With DFT (r2SCAN), we obtain for VBe3N3 (space group No. 187) a volume of 7.2 Å³ per atom. Calculations on CdNa2SiO4 (space group No. 121) with DFT (r2SCAN) yield an energy of formation of -2.19 eV per atom.